{"formula": "decomposition of SiHCl3* to SiHCl2* + Cl* over silicon-terminated tetragonal MoSi2(112) with preadsorbed oxygen (12.1 atoms/nm²)", "case": "1.24 nm² cell", "xc": "rev-vdW-DF2", "remark": "this method missed its lab check on clean surfaces' barriers; the layer has a lower arrangement that the search missed; the surface itself rearranges; may include a further rebuilding of the surface; the barrier may be too low, as DFT didn't follow the whole path", "apparent activation barrier, referenced to the gas-phase reactant [eV]": 0.77}
{"formula": "H-terminated Si(100)-(2×1) (one H per dimer atom)", "case": "one impact of a neutral 50 eV Ar atom, incident at 75° from the normal, on a line that passes 1.61 Å from H 1.4 Å above the top and 0.75 Å from H 1.4 Å above the top, slab at 0 K, at the moment of the greatest force on the projectile", "xc": "r2SCAN molecular dynamics", "remark": "one trajectory, not a mean", "force experienced by the projectile [eV/Å]": 8.7, "instantaneous distance of the projectile from the nearest hydrogen atom [Å]": 1.93, "projectile depth coordinate measured from the host's highest atom (positive into the solid) [Å]": -1.82, "kinetic energy (KE) of the impinging particle [eV]": 36.65}
{"formula": "bcc tantalum", "case": "diffusion of Ta-site Nb via Ta vacancies, path: the lowest for long-range travel", "xc": "PBEsol", "remark": "a rival form or path lies close; this method missed its lab check", "migration barrier at a hydrostatic volumetric strain of -1.5% [eV]": 0.732, "migration barrier at a hydrostatic volumetric strain of +1.5% [eV]": 0.712, "Em at -2% biaxial (110) in-plane strain, most favourable orientation [eV]": 0.640, "Em at +2% biaxial (110) in-plane strain, most favourable orientation [eV]": 0.579, "activation energy for migration in the most favorable orientation, uniaxially stressed along [100] to -1% strain [eV]": 0.725, "activation energy for migration in the most favorable orientation, uniaxially stressed along [100] to +1% strain [eV]": 0.720}
{"formula": "bare W(110)", "case": "one impact of a neutral 25 eV H atom, incident along the normal, on a line that passes 0.87 Å from W at the top and 0.84 Å from W 2.1 Å below the top, slab at 0 K", "xc": "r2SCAN molecular dynamics", "remark": "not checked against measurements; a longer run might end differently; one trajectory, not a mean; leaves out the loss to the electrons, which may be larger", "number of broken bonds remaining in the slab": 0.00}
{"formula": "diffusion of silicon along the Σ3 (111)[1-10] symmetrical tilt grain boundary in face-centered cubic iridium", "xc": "PBEsol", "remark": "the same calculation in r2SCAN missed its lab check", "segregation energy from the energetically most favorable site in bulk iridium (negative if exothermic) [eV]": -0.13}
{"formula": "interstitial hydrogen near the SiO2-on-Si0.5Ge0.5(001) interface, Si0.5Ge0.5 strained to Si", "case": "0.9 Å into the amorphous SiO2 from interface 2, bonded to 1 O at charge +1, bonded to 1 Si at charge -1", "xc": "HSE06", "remark": "one site in one model; its rebonding leaves an atom further out short of a bond; this method missed its lab check", "isotropic part of the 29Si hyperfine tensor at the atom with the largest spin, charge state 0 [MHz]": -242.3}
{"formula": "HfO2 (hafnium oxide)", "sg": "Pca21", "case": "O_{i}, net spin 1 μB at charge -1 and 0 μB at charge -2", "xc": "r2SCAN", "remark": "one charge is never the lowest (negative U); such values missed their lab check", "ħΩ (charge -1, -1/-2 configuration coordinate) [meV]": 26, "reorganisation energy λ for q = -2, starting at the q = -1 equilibrium geometry [eV]": 1.62, "Huang–Rhys factor S for relaxation in charge state -2 from the geometry of charge state -1": 46, "ħΩ (charge -2, -1/-2 configuration coordinate) [meV]": 31, "free-to-bound emission linewidth at 0 K (electron capture in charge state -1) [eV]": 0.60}
{"formula": "alpha-quartz silica", "sg": "P3221", "case": "(F_{O} + Zr_{Si}) complex, in its lowest form at each charge", "xc": "HSE06", "remark": "not checked against measurements", "relaxation volume in charge state +1 with the Fermi level at the valence band maximum [Å^3]": 8.7, "V_rel (q = +1, EF = CBM) [Å^3]": 25.5, "strain derivative of the defect formation energy, dE_f/dε, for biaxial tension in the (001) plane, q = +1, EF at the VBM [meV/%]": -34, "strain derivative of the defect formation energy for uniaxial stress along [100] (tensile strain positive), charge state +1, EF at the VBM, minimum over defect orientations [meV/%]": -57, "upper limit over orientations of the formation energy vs. tensile strain slope, uniaxial stress along [100], charge +1, Fermi energy at the valence band edge [meV/%]": 35}
{"formula": "amorphous Ga-Zn mixed oxide with a molar Ga-to-Zn ratio of 1:1", "case": "O atom (bonded to 1 Ga and 2 Zn; 3.70 Å from the defect) at an O vacancy holding one H (charge -1; as H on metal; the missing O was bonded to 2 Ga and 1 Zn; nearest metals Ga at 1.4 Å, Ga at 2.0 Å, Zn at 2.0 Å, Ga at 3.3 Å and Ga at 3.5 Å)", "xc": "HSE06 on r2SCAN geometries", "remark": "such values missed their lab check; a learned potential made the glass; metals trap two of the electrons; includes a lasting rearrangement of the glass", "¹⁷O quadrupolar coupling constant C_Q [MHz]": 4.21}
{"formula": "ordered Ga0.75Al0.25P", "sg": "P-43m", "case": "C_{Al}, an ordered alloy", "xc": "r2SCAN with HSE06 band edges", "remark": "a charge may not be stable; such peaks were too low in GaN; this method missed its lab check on levels", "photoluminescence peak energy for radiative recombination of a valence-band hole with the defect in charge state 0 [eV]": 0.68}
{"formula": "P21/c Hf0.25Zr0.75O2 with 6.25% of the cations replaced by Mg, charge-balanced by O vacancies at 3.12% site concentration", "case": "stress-free, one quasi-random Zr23Hf7Mg2O62 cell", "xc": "r2SCAN+rVV10", "average Z*_Born(Mg) [e]": 2.25, "average Z*_Born(Zr) [e]": 5.20, "average Z*_Born(Hf) [e]": 5.13, "average Z*_Born(O) [e]": -2.58}
{"formula": "aqueous cleavage of the Si-H bond of Si-H on the dimer of a nine-atom cage cut from Si(100) and capped with H (a cluster model of silicon) by HF with H3O⁺", "case": "3 further explicit waters, etchant at 1 mol/L, its parts already together, direct path with no adduct", "xc": "ωB97M-V/SMD//B3LYP-D4", "remark": "this method missed its lab check", "reactant complex (RC) electronic energy relative to infinitely separated reactants [kJ mol⁻¹]": -23.5, "electronic energy of the transition state relative to the separated reactants (Si-F forms, Si-H breaks and H transfer) [kJ/mol]": 81.6}
{"formula": "amorphous In-Ga mixed oxide with a molar In-to-Ga ratio of 2:1", "case": "In atom (bonded to 6 O; to 7 O without the defect; 2.47 Å from the defect) at an O vacancy (charge +2; the missing O was bonded to 4 In; nearest metals In at 2.2 Å, In at 2.3 Å, In at 2.3 Å, In at 2.5 Å and In at 3.6 Å)", "xc": "r2SCAN", "remark": "such values missed their lab check, which had only other elements; a learned potential made the glass", "nuclear quadrupole interaction constant C_Q(¹¹⁵In) [MHz]": -160, "asymmetry ηQ of the quadrupole coupling tensor": 0.47}
{"formula": "OsSi (osmium monosilicide)", "sg": "Pm-3m", "case": "freestanding nanowire (growth direction [100], diameter 0.81 nm), 12 atoms per repeat, as Os6Si6, 300 K, current along the wire", "xc": "RPBE on rescaled r2SCAN geometries", "remark": "not checked against measurements; functionals differ widely on its moments; its moments gain little, and may vanish with more k-points", "ballistic conductance at E − EF = -0.2 eV [G₀]": 5.65, "ballistic conductance at E − EF = -0.1 eV [G₀]": 5.55, "ballistic conductance at E − EF = +0.1 eV [G₀]": 5.62, "ballistic conductance at E − EF = +0.2 eV [G₀]": 6.27}
{"formula": "initially bare Al(111), then modified (added F: 3.6 per nm²)", "case": "recoil ejection of AlF from the surface, kick along the outward normal to the group AlF as a whole, which has 3 Al-Al and 2 Al-F bonds to the surface and whose Al lies 1.57 Å below the highest atom, 0.83 nm² cell at 0 K", "xc": "PBEsol on r2SCAN geometries", "remark": "the same calculation in r2SCAN missed its lab check on differences between elements' cohesive energies", "neutral AlF removal energy at frozen geometry [eV]": 3.60}
{"formula": "B4 zinc oxide", "case": "(Cu_{Zn} + Si_{Zn}) complex, charge +2, spin 1/2, about C1 symmetry, nucleus: O with 1 Si at 1.64 Å and 2 Zn at 2.07 to 2.09 Å, 2.51 Å from the atom with the most spin", "xc": "PBEsol on HSE06 geometries", "¹⁷O Fermi contact term [MHz]": 2.99, "¹⁷O dipolar hyperfine coupling T (A∥ = a_iso + 2T) [MHz]": -0.20, "e²qQ/h for ¹⁷O [MHz]": -2.84, "Voronoi spin population of the atom [electrons]": -0.001}
{"formula": "amorphous In-Ga-Zn oxide (In:Ga:Zn = 1:4:1)", "case": "Zn atom (neighbours O at 1.99, 2.07, 2.11 and 2.49 Å; H at 1.72 Å; nearest metal Ga at 2.93 Å; 1.72 Å from the defect) at an O vacancy holding two H (charge +2; as one H on metal and a hydroxyl; the missing O was bonded to 1 In, 1 Ga and 1 Zn; nearest metals Ga at 2.1 Å, Zn at 2.2 Å, In at 2.7 Å, Ga at 2.8 Å and Zn at 3.1 Å)", "xc": "r2SCAN", "remark": "such values missed their lab check; a learned potential made the glass", "C_Q(⁶⁷Zn) [MHz]": 20.9, "asymmetry ηQ of the quadrupole coupling tensor": 0.78}
{"formula": "amorphous In-Ga oxide (In:Ga = 3:1)", "case": "O atom (bonded to 2 In and 2 Ga; 3.38 Å from the defect) at an O vacancy (charge +2; the missing O was bonded to 2 In and 1 Ga; nearest metals In at 2.3 Å, Ga at 2.3 Å, In at 2.4 Å, Ga at 3.2 Å and In at 3.4 Å)", "xc": "r2SCAN", "remark": "not checked against measurements; a learned potential made the glass; includes a lasting rearrangement of the glass; without the cell's charged background, about 0.2 eV higher per unit of positive charge; with the core hole its sign may differ", "initial-state chemical shift of the O 1s binding energy from its mean in the defect-free film [eV]": 0.69, "initial-state contribution to the O 1s binding energy shift, referenced to the same atom with no defect present [eV]": 0.18}
{"formula": "product complex for the gas-phase protonolysis reaction WOCl3F + HCl → WOCl4 + HF", "case": "singlet", "xc": "r2SCAN-D4//ωB97X-D3(BJ)", "remark": "not checked against measurements", "298 K enthalpy referenced to the isolated reactants [kJ mol⁻¹]": -2.2}
{"formula": "a bilayer of GaSe-type GaInS2 (S-Ga-In-S from the bottom) on SnSe2 in AbC BccB stacking", "case": "sites lettered from the bottom, anions in capitals, strained to a common lattice", "xc": "optB86b-vdW", "remark": "not checked against measurements; sensitive to the choice of valence shells", "energy relative to AbC AbbA stacking [meV per unit cell]": 7.14, "vertical distance between the nearest atomic planes of adjacent layers [Å]": 3.089}
{"formula": "oxygen vacancy (V_O) in the vicinity of the Al2SiO5/GaN(0001) interface", "case": "3.0 Å into the amorphous Al2SiO5 from interface 1, the Ga face, (0001), of GaN against Al2SiO5, total charge +1, reaction: H in the O vacancy → the vacancy + H on a nearby anion", "xc": "r2SCAN + harmonic transition-state theory", "remark": "one path at one site in one model; the products have a lower arrangement; only H's modes are counted; no tunnelling; not checked against measurements", "hydrogen-to-deuterium isotope effect on the backward reaction rate at 125 °C": 4.5, "hydrogen-to-deuterium isotope effect on the backward reaction rate at 400 °C": 2.6}
{"formula": "MgO", "sg": "Fm-3m", "case": "B on Mg's site next to Ti on Mg's site, charge +2, spin 1/2, about C1 symmetry, nucleus: O with 1 Ti at 1.97 Å and 4 Mg at 2.03 to 2.12 Å, 1.97 Å from the atom with the most spin", "xc": "HSE06", "¹⁷O HFC principal value Aii (lowest in magnitude) [MHz]": 1.21, "¹⁷O A-tensor eigenvalue of intermediate magnitude [MHz]": 3.31, "¹⁷O HFC principal value Aii (greatest in magnitude) [MHz]": 4.77, "core-polarization contribution to the ¹⁷O isotropic hyperfine coupling constant [MHz]": -1.20}
{"formula": "amorphous Ga2O3", "case": "Ga atom (bonded to 6 O; 2.71 Å from the defect) at interstitial H (charge +1; as a hydroxyl; nearest metals Ga at 2.3 Å, Ga at 2.4 Å, Ga at 2.7 Å, Ga at 2.7 Å and Ga at 3.0 Å)", "xc": "r2SCAN", "remark": "such values missed their lab check; a learned potential made the glass; the sign means little, as η is near 1", "⁷¹Ga NMR quadrupolar coupling parameter C_Q [MHz]": 12.7, "asymmetry ηQ of the quadrupole coupling tensor": 0.92}
{"formula": "a shorted capacitor of polar (Pca21) Hf0.5Zr0.5O2 (001) between W(110) electrodes", "case": "8 cation planes thick, ordered alloy, bcc W strained to fit the film, abrupt single-domain model, polarization counted from cubic fluorite, with Hf in place of all the outermost cations at its top interface, polarized toward the top interface", "xc": "RPBE on r2SCAN+rVV10 geometries", "remark": "the same calculation in HSE06 missed its lab check", "electron SBH at the interface on the tail side of the polarization vector [eV]": 1.34, "electron barrier Φe at the interface with positive bound polarization charge [eV]": 1.76, "p-type Schottky barrier with polarisation pointing away from the interface [eV]": 2.82, "φBp at the interface where P points from the film into the electrode [eV]": 2.41}
{"formula": "reaction Ru(Me-amd)2(CO)2(g) + 1/3 O3(g) → Ru(s) + 2 CH3NC(CH3)NCH2(g) + 2 CO(g) + H2O(g)", "case": "Me-amd: N,N'-dimethylacetamidinate", "xc": "ωB97M-V with measured sublimation enthalpies", "remark": "this method missed its lab check", "298 K reaction enthalpy [eV]": -0.01}
{"formula": "Al_Si near the SiO2/Al0.25Ga0.75N polar-face interfaces", "case": "1.7 Å into the amorphous SiO2 from interface 1, the metal face, (0001), of Al0.25Ga0.75N against SiO2, at a site bonded to 4 O, Fermi level at the VBM of Al0.25Ga0.75N, against fcc Al and Si", "xc": "HISS", "remark": "one site in one model; a hybrid's energy for a metal is a doubtful reference; not checked against measurements", "E_f (q = +1) [eV]": 1.41, "E_f (q = 0) [eV]": 2.48, "E_f (q = -1) [eV]": 3.74}
{"formula": "COS adsorbed on bare monoclinic ZrO2(-111)", "case": "coverage 0.75 per nm², intact", "xc": "HSE06-D3//r2SCAN+rVV10", "remark": "not checked against measurements", "E_slab+ads − E_slab − E_ads,free [eV]": -1.58}
{"formula": "MoOCl3 on Zn-precovered Mo(110) (14.3 Zn/nm²)", "case": "1.12 nm² cell", "xc": "rev-vdW-DF2", "remark": "this method missed its lab check on clean surfaces; an adsorbed state may be short-lived; it may split as it lands", "coverage-induced change in adsorption energy from the clean surface (positive if weaker) [eV]": 3.57}
{"formula": "aqueous Si–N bond cleavage in SiF3-NHSiH3 (Si3N4 cluster model) by H2O with the assistance of H2SO4", "case": "3 further explicit waters, etchant at 1 mol/L, its parts already together, associative path", "xc": "ωB97M-V/SMD//B3LYP-D4", "remark": "this method missed its lab check", "ΔG for forming the first intermediate, an adduct, from the separate reactants at 25 °C [kJ mol⁻¹]": 39.0, "G_rel of the 2nd TS (H transfer, 25 °C, reference: reactants at infinite separation) [kJ mol⁻¹]": 39.3, "second-intermediate free energy referenced to the free reactants (adduct, 25 °C) [kJ mol⁻¹]": -5.9, "ΔG(25 °C) for separated reactants → TS3 (H transfer accompanying Si–O formation) [kJ mol⁻¹]": 15.8, "Gibbs free energy of the third intermediate (adduct) relative to the separated reactants at 25 °C [kJ mol⁻¹]": -22.7}
{"formula": "Ti2CN", "sg": "I41/amd", "case": "Zn migration by the vacancy mechanism, an ordered alloy, on Ti's site, paired with a vacancy of Ti", "xc": "r2SCAN", "remark": "not checked against measurements; activation energies built on it missed their lab check", "migration barrier in all three dimensions [eV]": 3.86, "E_saddle,max (solute hops) − E_min (solute–vacancy pair) [eV]": 1.05}
{"formula": "amorphous In-Zn mixed oxide with a molar In-to-Zn ratio of 2:1", "case": "O atom (bonded to 4 In; 3.63 Å from the defect) at an O vacancy holding two H (charge +2; as one H on metal and a hydroxyl; the missing O was bonded to 4 In; nearest metals In at 1.9 Å, In at 2.4 Å, In at 2.5 Å, In at 2.9 Å and Zn at 3.5 Å)", "xc": "r2SCAN", "remark": "not checked against measurements; a learned potential made the glass; without the cell's charged background, about 0.2 eV higher per unit of positive charge; with the core hole its sign may differ", "initial-state chemical shift of the O 1s binding energy from its mean in the defect-free film [eV]": -0.27, "initial-state contribution to the O 1s binding energy shift, referenced to the same atom with no defect present [eV]": 0.10}
{"formula": "P21/c Hf0.75Zr0.25O2 with 6.25% of the cations replaced by Ba, charge-balanced by O vacancies at 3.12% site concentration", "case": "stress-free, one quasi-random Hf23Zr7Ba2O62 cell", "xc": "PBEsol", "⟨ε^S⟩, static relative permittivity": 19.4, "lowest principal static dielectric constant at constant strain": 16.2, "intermediate principal low-frequency dielectric constant at constant strain, ionic plus electronic": 20.9, "largest principal static dielectric constant at fixed strain": 21.1}